First-principles data

crystal, symmetry, system, theory, calculated direct band gap [eV]
Rb2K3AuO2Te, Pmm2, -, RS-DDH, 3.649
Li₂BeSiTe₄, I-4, at a pressure of 2 GPa, HSE06, 2.499